First-principles data

| Compound | System | Method | Conduction-band effective mass [m_e] |
|---|---|---|---|
| periclase (MgO) | -1.2% biaxial strain in the (111) plane | LAK | 0.37 |
| layered alpha-AlLiO2 | +1.6% biaxial strain in the (11-20) plane, other dimensions held | DFT-PBE | 0.50 |